Simulation summary

According to r²SCAN+rVV10, atomic Cl adsorbed on chlorinated rutile TiO2(110), with 2.6 terminal Cl and 2.6 bridging Cl per nm² (surface concentration 0.87E14 cm-2) (remark: a bond of the surface opens) has a d_min(Cl_ads-Ti_surf) of 2.39 Å.